Formula; Space group; System; Method; Result
KLaSn₂O₆; P4/mmm; biaxial ε∥ = +2%, (001) plane; r2SCAN meta-GGA; "energy difference ΔE with respect to the unstrained lattice 10.06 meV atom⁻¹; average in-plane normal stress (+ tensile, − compressive) 6.113 GPa"
BiSb₃Se₃Te₃; R3m; [100] axis strained by +1.6%, remaining dimensions unchanged; PET-MAD-S 1.6+D3(BJ) (machine-learned potential); "energy difference ΔE with respect to the unstrained lattice 1.580 meV atom⁻¹; uniaxial stress σ (positive in tension) 1.031 GPa"
Mg3CdO4; Pm-3m; -1.5% biaxial strain in the (111) plane, other dimensions held; r2SCAN meta-GGA; "energy difference ΔE with respect to the unstrained lattice 6.831 meV atom⁻¹; average in-plane normal stress (+ tensile, − compressive) -6.300 GPa"
HfO2; -; sheet, -1.2% biaxial strain in its plane; PET-MAD-S 1.6 (machine-learned potential); "energy difference ΔE with respect to the unstrained lattice 5.685 meV atom⁻¹; mean in-plane 2D stress (positive = tensile) -2.559 N/m"
Al₂NP; P4̄m2; biaxial ε∥ = +2.4%, (110) plane; PET-OMAD-S (machine-learned potential); "energy difference ΔE with respect to the unstrained lattice 9.796 meV atom⁻¹; average in-plane normal stress (+ tensile, − compressive) 4.134 GPa"
SrPbNd4O8; Amm2; +1.5% biaxial strain in the (010) plane; PET-OMat-S (machine-learned potential); "energy difference ΔE with respect to the unstrained lattice 4.743 meV atom⁻¹; average in-plane normal stress (+ tensile, − compressive) 2.862 GPa"
ordered Mg₀.₅Zn₀.₅F₂; P4̄2₁m; biaxial ε∥ = +3%, (001) plane; PET-OMat-S (machine-learned potential); "energy difference ΔE with respect to the unstrained lattice 8.811 meV atom⁻¹; average in-plane normal stress (+ tensile, − compressive) 3.794 GPa"
rutile RuO₂; -; biaxial ε∥ = -3.6%, (001) plane; GFN1-xTB (tight binding); "energy difference ΔE with respect to the unstrained lattice 27.17 meV atom⁻¹; average in-plane normal stress (+ tensile, − compressive) -12.76 GPa"